PBEsol predicts that orthorhombic ReFeB4 (space group Pmma) has a net magnetic moment μ of 0.00 Bohr magnetons per atom.
an estimate of Ce³⁺'s light (r2SCAN+U ΔSCF and a learned potential's force constants) predicts that tetragonal Y2NF3 (space group I-42d) has a predicted Stokes shift ΔS of the Ce³⁺ activator of 0.18 eV and an estimated FWHM of each of the two Ce³⁺ emission bands at 300 K of 181 meV.
r2SCAN+rVV10 gives tetragonal HgBe3Se4 (space group I-42m) an ionisation energy of a hydrogen-like donor of 37.0 meV, a donor Bohr radius of 18.8 Å and an effective static dielectric constant seen by a point charge of 10.2.
band alignment in G0W0 (on r2SCAN's bands) gives the (11-20) surface of HgF2 (space group P63mc) (remark: a learned potential puts a cut that couldn't be used 0.15 J/m² lower) an ionization energy (G0W0) of 8.88 eV and an E_vac − E_CBM (G0W0, most stable face) of 5.58 eV.